Calculated properties

Within DFT-PBEsol, Lu2NbO8V in #5 is found to have an enthalpy of mixing ΔH_mix from the C2/c end members LuNbO4 and LuVO4 of 8.114 meV atom⁻¹.